First-principles data

Calculations on vanadium dioxyfluoride (space group P1) with DFT-HSE06 yield a calculated smallest valence-to-conduction band separation at the same k-point of 3.50 eV.